Calculated properties

According to DFT-r2SCAN, scheelite-type lutetium orthovanadate (101) (13.5 Å film) has an ionization energy of 6.35 eV.

At the PET-MAD-S 1.6 (machine-learned potential) level, monoclinic Ru5Ge (P2/m) shows a volume of 13.8 Å³/atom.

At the DFT-HSE06 level, tetragonal CaPdAgSi2 (100) (I-4m2) (8.4 Å film) shows a work function of 3.94 eV.

At the HISS level, monoclinic Ta2Pt4Ni3 (001) (C2/m) (22.6 Å film) (remark: doubtful: it includes the strain energy of another functional's geometry) shows a surface energy of 2.62 J/m2.

At the PBEsol+SOC level, orthorhombic Ni2Pd2Cu (Cmcm) shows a density of states within about 0.4 eV of the Fermi level of 1.322 states/eV per atom, a largest spin moment on one atom of 0.735 μB and a largest orbital moment on one atom, in size of 0.067 μB.

According to N12, monoclinic CaV2O5 (P2_1/m) has a largest spin moment on one atom of 0.908 μB.

According to rVV10, monoclinic Ti2TeSe6 (C2/m) has a lowest optical phonon at the zone centre (negative if imaginary) of -122.8 cm⁻¹.

According to DFT-r2SCAN, MgYPt2P2 (P63/mmc) has a density of states within about 0.4 eV of the Fermi level of 0.336 states/eV per atom.

At the MACE-MPA-0 (machine-learned potential) level, inverse Heusler Mn2FeAl (F-43m) shows a longitudinal speed of sound in a polycrystal of 5.643 km/s, a transverse speed of sound in a polycrystal of 3.111 km/s and an elastic Debye temperature of 451.9 K.

According to DFT (LDA), the neutral Mg vacancy (V_{Mg}) (site 3 of 3) in monoclinic ordered Mg0.375Cd0.625Te (Pm) (32-atom cell) (remark: doubtful: the moment doesn't fit the electron count, so bands are partly filled on this k-mesh) has a net spin moment of the cell of 1.828 μB and a largest spin moment on one atom of 0.488 μB.

At the DFT-HSE06 level, the (110) surface of Ti4TaRu5 (P4/mmm) (8.7 Å film) shows a density of states within about 0.2 eV of the Fermi level of 0.514 states/eV per atom.

According to DFT-r2SCAN, Ba2Ag3In4Ga (C222) has a lattice constant a of 6.765 Å, a lattice constant b of 6.775 Å and a lattice constant c of 11.68 Å.

According to DFT-r2SCAN, the neutral Cd vacancy (V_{Cd}) in trigonal CdZn2Se2Te (P3m1) (24-atom cell, from the pure elements) has a defect formation energy of 3.15 eV.

According to DFT-r2SCAN, alpha-chromium (311) (4.7 Å film) (remark: doubtful) has a density of states within about 0.2 eV of the Fermi level of 0.500 states/eV per atom, a spin polarisation near the Fermi level of -3.61 % and a largest spin moment on one atom of 3.747 μB.

At the DFT (LDA) level, monoclinic AuO (001) (C2/c) (10.2 Å film) (remark: doubtful: it includes the strain energy of another functional's geometry) shows a surface energy of 1.26 J/m2.

At the WC level, tetragonal SrCuRhSb2 (100) (P4/nmm) (9.1 Å film) shows a surface energy of 0.89 J/m2.